Cu₂BaTe₂ (space group Pnma, No. 62) was studied in HSE06 with spin-orbit coupling where it matters, at 300 K, where its hole density-of-states effective mass (HSE06) equals 0.44 m0.